DFT results

Cs₂CaEuBi₂ [#115]; r2SCAN+rVV10 shifted to the HSE06 gap; no(589 nm) 2.77; c-axis refractive index at 589 nm 2.69
ZnVCl₄ [#10]; r2SCAN+U+rVV10; in-plane conduction-band effective mass 0.49 mₑ; density of states effective mass for electrons 0.60 mₑ; effective density of states for electrons at room temperature 1.2e+19 per cm³; energy separation to the next conduction band of the same spin 0.43 eV; hole effective mass 9.7 mₑ; hole eff. mass (in-plane) 7.0 mₑ
Ba₂GaSn₄ [#11]; r²SCAN; N(EF) 0.27 per eV per atom
Fe₂InCl₈ [#8]; r2SCAN+U+rVV10; closest Fe–Cl contact distance 2.14 Å; closest In–Cl contact distance 2.46 Å